Calculated properties

Crystal	Case	Functional	Bond length from Co to the ligand's O on N [Å]	Distance from the Co center to the coordinated amine nitrogen [Å]	Shortest cobalt–water bond length [Å]	Longest Co–O(aqua) distance [Å]
[Co(NH2OH)2(H2O)4]²⁺(aq)	octahedral, quartet, ligand bound by 1 O on N and 1 amine N, protonated at O on N and amine N; ligand, in any protonation state: hydroxylamine	B3LYP-D4/C-PCM with no outer waters	2.042	2.155	2.126	2.170